Simulation summary

YTaBr8 [P2] by PBE+D3(BJ) (remark: doubtful) -> hole eff. mass (directional harmonic avg.) 1.536 m₀
MoSeTe [P63mc] by LDA -> hole eff. mass (directional harmonic avg.) 1.091 m₀
KInTe2 [I4/mcm] by PBEsol -> hole eff. mass (directional harmonic avg.) 0.571 m₀
WSSe [P-3m1], atomically thin sheet, 4 monolayers by WC -> hole eff. mass (directional harmonic avg.) 0.642 m₀
SnPbSi2S6 [R3] by PBEsol -> hole eff. mass (directional harmonic avg.) 0.511 m₀
Mg5ZnCdSe7 [Imm2] by r2SCAN (remark: doubtful) -> hole eff. mass (directional harmonic avg.) 0.531 m₀
NaBiSSe [Pmn21] by PBE+D3(BJ) (remark: doubtful) -> hole eff. mass (directional harmonic avg.) 0.617 m₀
ordered Ga0.5Al0.5As0.5Sb0.5 [P3m1] by PBE -> hole eff. mass (directional harmonic avg.) 0.155 m₀